First-principles data

1. six-coordinate site of α-AlF$_{3}$(01$\bar{1}$2), ligand transfer F* + Al(C2H5)3 → C2H5* + AlF(C2H5)2, which hands C2H5 to a top Al atom (originally bonded to 6 F), lateral cell area of 1.92 nm²: r2SCAN+rVV10 (remark: not checked against measurements; the product has a lower form) reaction energy from the deepest bound state found to the separated products 3.17 eV
2. C (space group Fd-3m), Sn on C's site next to a vacancy of C, net spin 1 μB at charge +1 and 2 μB at charge 0: DFT-HSE06 (remark: such energies were too low in their lab check) photon energy of vertical emission on electron capture at charge +1, if radiative 4.59 eV, vertical photoionization energy for electron emission from charge state 0 4.69 eV, E$_{em}$ for hole capture at q = 0 (vertical, if radiative) 0.61 eV, vertical photoionization energy for hole emission from charge state +1 0.70 eV
3. Q³ α-cristobalite SiO$_{2}$(101) surface (4.9 SiOH nm⁻²), band of the umbrella of SiH3 bonded to O (mixed with the Si-O stretch of O bonded to Hf and Si; one mode per cell) at the reacting site after the step Hf-O-H* + SiH3(NiPr2) → Hf-O-SiH3* + HNiPr2 (earlier: HfCl4 binds at O-H and loses Cl as HCl, then H2O replaces the grafted group's Cl with OH, releasing HCl (three times)), lateral cell size 1.6 nm²: r2SCAN+rVV10 (remark: such values missed their lab check in r2SCAN+rVV10; the product may have lower forms) harmonic frequency ω 978 cm⁻¹, ν̃_harm with H replaced by ²H 735 cm⁻¹
4. β-Ga2O3 (space group C2/m), Hg on Ga's site, charge +1, spin 1, on the Ga site with 6 O at a mean 2.00 Å, about Cs symmetry, nucleus: Ga with 6 O at 1.91 to 2.13 Å, 3.19 Å from the atom with the most spin, mean of 2 alike: DFT-HSE06 (remark: the isotropic part lacks core polarization) A$_{iso}$(⁶⁹Ga) -18.1 MHz, axial hyperfine coupling constant b of ⁶⁹Ga (with A∥ = a + 2b) -0.09 MHz
5. an extra Nb atom in amorphous InGaZnO4, charge +5, Fermi level at mid-gap, mean over cells' lowest sites: DD-PBE0 on r2SCAN geometries (remark: not checked against measurements; a learned potential made the glass) insertion energy relative to an isolated Nb atom -14.10 eV
6. FSG (SiOF) with 7 at.% F (modeled as Si$_{36}$F$_{8}$O$_{68}$), reaction Si-F + H2S → Si-SH + HF of one molecule with one Si-F bond, at one 1.58 Å bond picked as typical, with the attacked Si bonded to F at 1.58, O at 1.61, O at 1.61 and O at 1.61 Å, and the leaving F to 1 Si, with the molecule beside it, before it reacts: r2SCAN+rVV10 (remark: the glass is a bond-switching model) r(Si_attacked–F_leaving) 1.59 Å, separation between the Si under attack and the incoming molecule's S 3.18 Å, S(molecule)–H(transferred) distance 1.34 Å, distance of the transferred hydrogen atom from the leaving fluorine atom 2.82 Å
7. Co(CO)$_{3}$(NO)* dissociation to Co(CO)$_{2}$(NO)* + CO* on Si-precovered CoSi(100) (Co/Si termination, 13.7 Si adatoms nm⁻²), simulation cell of 1.17 nm² in the surface plane: harmonic transition-state theory on r2SCAN+rVV10//rev-vdW-DF2 (remark: the same calculation in rev-vdW-DF2 missed its lab check on clean surfaces' barriers; an adsorbed state may be short-lived; the slab's lower magnetic state isn't used; may be too fast, as any rise to the separated fragments isn't counted) log10 k$_{f}$(200 °C) in s⁻¹ 7.4, log10 k$_{f}$(300 °C) in s⁻¹ 8.5, log10 k$_{f}$(400 °C) in s⁻¹ 9.3
8. V-substituted Ge (Fd-3m, dopant site fraction 3.12%, dopant density 1.4×10²¹ cm⁻³), periodic neutral impurities, r2SCAN lattice of the undoped host, spin-orbit coupling neglected, conduction band minimum taken at the L point: LAK on r2SCAN geometries (remark: not checked against measurements) doping-induced valence band edge shift (aligned at the host cores) -0.159 eV, unfolded weight at the valence band edge E$_{v}$ 75 %, vanadium character of the valence band edge 17 %, valence band edge spin splitting (minority minus majority) 0.210 eV, CBM energy of the doped crystal relative to the pristine CBM, after alignment at the host cores 0.141 eV, unfolded spectral weight of the conduction band minimum 74 %
9. a-La$_{2}$O$_{3}$, reaction La-O + NH3 → La-NH2 + H-O of one molecule with one La-O bond, at one representative 2.34 Å La–O bond, attacked La coordinated by 7 O, leaving O by 4 La at 96°, 102° and 102° to that bond: transition-state theory on r2SCAN+rVV10 (remark: not checked against measurements; a learned potential made the glass; other bonds change too; includes the molecule's move from another atom, where it may react more easily; the attacked bond doesn't fully break; a higher saddle may lie on the way; no tunnelling or back reaction) log10 of the pre-exponential factor in s⁻¹ at 25 °C, including the zero-point contribution 14.6, log10 of the pre-exponential factor in s⁻¹ at 400 °C, including the zero-point contribution 13.7, log10 of the pre-exponential factor in s⁻¹ at 900 °C, including the zero-point contribution 13.5
10. amorphous 5:1:6 indium-gallium-zinc oxide, O atom (bonded to 1 In and 3 Zn; 3.60 Å from the defect) at an O vacancy holding two H (charge 0; as one H on metal and a hydroxyl; the missing O was bonded to 2 In and 1 Ga; nearest metals Ga at 1.9 Å, In at 2.3 Å, In at 2.5 Å, Zn at 3.2 Å and Zn at 3.8 Å): LAK on r2SCAN geometries (remark: such values missed their lab check; a learned potential made the glass; it may ionize in a larger cell) ¹⁷O quadrupole coupling constant (C_Q) 3.37 MHz
11. reaction Ni(tmeda)Cl2* → NiCl2* + tmeda* on Ni(111), tmeda: tetramethylethylenediamine: harmonic transition-state theory on optB88-vdW//rev-vdW-DF2 (remark: the same calculation in rev-vdW-DF2 missed its lab check on barriers; the barrier may be far too high, as the path may not begin at the reactant's lowest pose; it probably has a faster way to split; only an estimate, as no saddle converged) log10 k$_{f}$(200 °C) in s⁻¹ 9.9, log10 k$_{f}$(300 °C) in s⁻¹ 10.4, log10 k$_{f}$(400 °C) in s⁻¹ 10.9, log10 of the reverse rate coefficient in s⁻¹ per surface site at 300 °C, for unit coverages of the reacting species 6.9, log10 of the reactive sticking probability at 300 °C 0.0
12. aqueous Ge–N bond cleavage by H2O in GeF$_{3}$-NH$_{2}$ (oxidized Ge nitride surface cluster), associative route in pure H₂O, 3 explicit waters in addition to the reactants: DLPNO-CCSD(T)/CBS//B3LYP-D4 plus ωB97M-V/SMD solvation (remark: this method missed its lab check) ΔG‡(25 °C, largest rise from reactants or any earlier minimum) 79.2 kJ/mol, log10 k (Eyring, per bond, k in s⁻¹, 25 °C, pure water) -1.1
13. 3C-SiC, Ru$_\text{Si}$, total magnetic moment 1 μB for q = +1 and 0 μB for q = 0: DD-r2SCAN (remark: such values missed their lab check) emission bandwidth at 0 K for electron capture by a center of charge +1 0.34 eV, luminescence band width at 0 K for capture of a hole by the defect with charge 0 0.34 eV
14. OH/H-terminated Ge(100)-(2×1) (one of each per dimer, all OH on one side of the row), etch step (*Ge)2(*GeH)Ge(OH) + HF(g) → (*Ge)2(*GeH)GeF + H2O(g) (HF replacing OH), at the Ge that loses its 1.80 Å bond, starting from O at 1.80 Å and Ge at 2.44, 2.45, 2.52 Å, 1.28 nm² surface cell: HSE06-D3(BJ)//r2SCAN+rVV10 with a ωB97M-V cluster correction (remark: r2SCAN+rVV10 missed its lab check on barriers) forward barrier from the adsorbed state 0.61 eV, ΔE$_{TS}$ vs. isolated reactants -0.10 eV, reverse barrier height measured from the adsorbed product state 0.69 eV, overall activation energy (maximum energy rise from any state to any later state, desorption included) 0.61 eV
15. reaction Si2Cl6* → 2 SiCl3* on Si-terminated PtSi(011) (axes b < a < c) precovered with 17.7 Pt per nm², simulation cell of 1.58 nm² in the surface plane: rev-vdW-DF2 (remark: this method missed its lab check on clean surfaces' barriers; a lower path, on which other bonds change too, may exist; only an estimate, as no saddle converged; it binds differently on the clean surface; the clean surface's value is doubtful) ΔE$_{TS}$ relative to the clean surface (gas-phase reference for both) -0.16 eV
16. the transition state of the gas-phase oxidative addition CoCp(CO) + HBr → CoHCpBr(CO), triplet path: ωB97X-D3(BJ) magnitude of the imaginary wavenumber 440 cm⁻¹, overall charge on the first reactant's atoms by Hirshfeld (stockholder) partitioning 0.18 e, total spin population on the atoms of the first reactant 2.02
17. (111) face of palladium with one scandium atom incorporated substitutionally in its first atomic layer: RPBE on rescaled rev-vdW-DF2 geometries (remark: the same calculation in rev-vdW-DF2 missed its lab check on pure metals) E$_{sub}$ (Sc replacing Pd, solid Sc and Pd as references) -3.28 eV, E$_{seg}$ (vs. equivalent site 4.5 Å deep, negative when this site is preferred) 0.37 eV
18. bare NiSi(010), in the setting Pnma, whose b is the shortest axis, C atom (bonded to 3 H and N; one of 2 alike) of intact adsorbed SiH3(NMe2), coverage 0.89 per nm²: r2SCAN+rVV10 (remark: the thin slab distorts; the surface is metastable, as it has a lower form) bond distance R(C–H) 1.09 Å, bond distance R(C–N) 1.48 Å, height z (z = 0 at the top heavy atom of the adsorbate-free surface) 2.5 Å
19. the gas-phase abstraction SiCl(CH3)3 + CH3 → Si(CH3)3 + CH3Cl: r2SCAN-D4//ωB97X-D3(BJ) reaction enthalpy ΔH$_{r}$ (298 K) 147.6 kJ/mol
20. clean (10$\bar{1}$0)-oriented AlN surface, C atom (in C2H6N; bonded to 3 H and N; C-N 1.45 Å) of reacted ZrCp(NMe2)3 (split into C9H17N2Zr (on Al and N) and C2H6N (on Al)), at a coverage of 0.59/nm²: PBEsol ΔSCF on r2SCAN+rVV10 geometries (remark: not checked against measurements; other products may be lower) C 1s core-level shift (CLS) referenced to C with 3 H and one N as bonded neighbors in an isolated ZrCp(NMe2)3 molecule -0.82 eV
21. reaction HfHCpCl2* → HfCpCl2* + H* on Hf/N-terminated HfN(100): harmonic transition-state theory on RPBE//rev-vdW-DF2 log10 k$_{f}$(200 °C) in s⁻¹ 3.5, log10 k$_{f}$(300 °C) in s⁻¹ 5.2, log10 k$_{f}$(400 °C) in s⁻¹ 6.5, log10 of the reverse rate coefficient in s⁻¹ per surface site at 300 °C, for unit coverages of the reacting species 9.1
22. amorphous indium-gallium oxide (1:1 In:Ga), In atom (neighbours O at 2.05, 2.06, 2.10, 2.27 and 2.30 Å; nearest metal Ga at 2.90 Å; 3.81 Å from the defect) at an O vacancy (charge +1; the missing O was bonded to 1 In and 2 Ga; nearest metals Ga at 1.6 Å, In at 2.1 Å, Ga at 2.8 Å, In at 3.4 Å and Ga at 3.5 Å): DFT-r2SCAN (remark: not checked against measurements; a learned potential made the glass; this method's Ga and In couplings were 30 to 70% too small in two measured radicals; the isotropic part lacks core polarization) A$_{iso}$(¹¹⁵In) 110 MHz, smallest-magnitude eigenvalue of the In-115 hyperfine matrix 108 MHz, principal hyperfine parameter A$_{ii}$ of ¹¹⁵In (second largest in magnitude) 109 MHz, largest-magnitude eigenvalue of the In-115 hyperfine matrix 114 MHz
23. t-Te, K$_\text{i}$: r2SCAN+rVV10 with HSE06 band edges (remark: a lower state may be missing; this method missed its lab check) most positive stable charge state 1 e, lowest value of q among the stable charge states 0.00 e
24. amorphous 2:1:1 indium-gallium-zinc oxide, In atom (neighbours O at 2.11, 2.18, 2.21, 2.22, 2.28 and 2.39 Å; nearest metal Zn at 3.06 Å; 5.0 Å from the defect) at an O vacancy (charge +1; the missing O was bonded to 2 In, 1 Ga and 1 Zn; nearest metals Ga at 2.2 Å, Zn at 2.2 Å, In at 2.4 Å, In at 2.7 Å and In at 3.2 Å): LAK on r2SCAN geometries (remark: not checked against measurements; a learned potential made the glass; the isotropic part lacks core polarization; this form is never the stable one in HSE06) A$_{iso}$(¹¹⁵In) 59.0 MHz, smallest-magnitude eigenvalue of the In-115 hyperfine matrix 56.8 MHz, principal hyperfine parameter A$_{ii}$ of ¹¹⁵In (second largest in magnitude) 57.2 MHz, largest-magnitude eigenvalue of the In-115 hyperfine matrix 63.0 MHz
25. gaseous Ru(SiF3)F4: ωB97M-V//ωB97X-D3(BJ) (remark: a species has a lower, rearranged form) GS spin multiplicity 4
26. rhombohedral LaAlO3 (space group R-3c), interstitial C, with the pure elements as reservoirs: DFT-HSE06 (remark: a lower state may be missing; not checked against measurements) formation energy E$_{f}$ of the defect with charge -2 for a Fermi level at the top of the valence band 15.19 eV
27. cubic CoSi$_{2}$ (space group Fm$\bar{3}$m), Ir$_\text{i}$: optB86b-vdW on r2SCAN geometries (remark: not checked against measurements; it pushes an atom of Co off its site) solution energy of Ir relative to bulk Ir -0.50 eV
28. hexagonal Ti$_{3}$SiC$_{2}$ (space group P6$_{3}$/mmc), Sb$_\text{i}$ migration: DFT-r2SCAN Q$_{B}$(Sb, TS) from Bader charge analysis -0.77 e, transition-state antimony magnetic moment 0 μ_B, relaxation volume at the saddle point 19.9 Å^3, nearest antimony-titanium distance at the transition state 2.58 Å, nearest antimony-silicon distance at the transition state 2.66 Å, nearest antimony-carbon distance at the transition state 3.23 Å
29. Si dangling bond back-bonded to two N and one O near the Si$_{4}$O$_{5}$N$_{2}$/Si(001) interface, 1.9 Å into the amorphous Si4O5N2 from interface 1, total charge 0, reaction: Si-Cl + H2O → Si-OH + HCl: r2SCAN+rVV10 (remark: one path at one site in one model; more than one step, with one saddle converged; not checked against measurements) forward activation energy 1.68 eV, reverse activation energy 2.07 eV
30. oxygen-vacancy–fluorine complex near the interface of an amorphous Al$_{2}$O$_{3}$ film on amorphous SiO$_{2}$, z = 2.1 Å into amorphous Al$_{2}$O$_{3}$, with z = 0 at interface 1: HISS (remark: one site in one model; a metastable level in HSE06; the glass itself may hold the carrier; the same calculation in HSE06 missed its lab check) E(+1/0) − E$_{V}$, with E$_{V}$ of amorphous Al$_{2}$O$_{3}$ 5.80 eV
31. tetragonal Al$_{3}$Hf (space group I4/mmm), free-standing 1.88 nm thick (101) film, D0₂₂ structure, 21 atomic layers, Al-terminated on both faces with the cut 0.90 Å above the next Al layer: DFT-r2SCAN (remark: partly reconstructed from the ideal cut) relaxed interlayer spacing d_1,2 (layers numbered from the top) 0.809 Å, relaxed interlayer spacing d_2,3 (layers numbered from the top) 0.725 Å, relaxed interlayer spacing d_3,4 (layers numbered from the top) 1.056 Å
32. lone Ir adatom at a square-microfaceted A step on Os(0001): RPBE step attachment energy at the ascending step edge, relative to the terrace (negative if bound to the step) -1.298 eV